Simulation summary

amorphous B2O3–Al2O3–SiO2 (59 mol% B2O3, 31.4 mol% Al2O3, 9.5 mol% SiO2)
functional: r2SCAN with HSE06's shift
remark: a learned potential made the glass
calculated band gap energy by the Tauc method: 7.13 eV
refractive index at a wavelength of 633 nm: 1.519